According to DFT (PBEsol), a silver dopant on a rhodium site in Bi2RhY (C2/m, no. 12) (1 in 8) has a substitution energy E_sub of 0.7 eV.